Simulation summary

Q: What does VASP (PBE) give for Tl impurity in Cu at 480 °C and +1.5 GPa (remark: positive pressure is hydrostatic tension)?
A: The barrier for the solute jump into a neighboring vacancy is 0.156 eV, the solute relaxation volume is 13.7 Å³, the attempt rate is 1.47 THz and the log10 of the solute diffusion coefficient in cm²/s is -11.26.